Crystal  Symmetry  Case  Method  Remark  Result
1T-titanium diselenide  -  +4.5% shear strain between [1-100] and [0001]  DFT (LDA)  -  density of states within about 0.2 eV of the Fermi energy 0.342 states/eV per atom; average Fermi velocity 3.646 10⁵ m/s
molybdenum vanadium sulfide (MoV$_2$S$_6$)  R$\bar{3}$  +2.4% uniaxial strain along [11-20], other dimensions held  hybrid DFT (HSE06)  -  calculated band-gap energy 0.00 eV
SnCsO$_6$I  P312  -  PBEsol+D3  -  formation energy from the elements -1.15 eV/atom
intermetallic ZrRuNiMg  F$\bar{4}$3m  on the lattice of ZrRuNiIn  WC  -  density of states within about 0.2 eV of the Fermi energy 0.383 states/eV per atom; average Fermi velocity 3.278 10⁵ m/s
AlHf$_4$C$_2$Te  P$\bar{6}$m2  -  DFT (LDA)  doubtful: it includes the strain energy of another functional's geometry  formation energy from the elements -0.81 eV/atom
cobalt distannide  I4/mcm  -1.5% uniaxial strain along [110]  DFT (r2SCAN)  without LO-TO splitting  maximum zone-center phonon frequency (no LO-TO splitting) 228 cm^-1
RuRh  Pmma  -  BEEF-vdW  -  density of states within about 0.2 eV of the Fermi energy 1.256 states/eV per atom; average Fermi velocity 3.756 10⁵ m/s
La$_2$SeF$_2$Cl$_2$  R$\bar{3}$m  -2.4% uniaxial strain along [1-100]  r2SCAN+D4  -  calculated band-gap energy 2.97 eV